{"formula": "C4GePb2Si2Sn", "sg": "P1", "xc": "AM05+SOC", "remark": "doubtful: it includes the strain energy of another functional's geometry", "formation energy from the elements [eV/atom]": 0.73}
{"formula": "Pt2S2Se4Ti", "sg": "P3m1", "xc": "vdW-DF-cx", "DOS within ~0.2 eV of EF [states/eV per atom]": 0.244}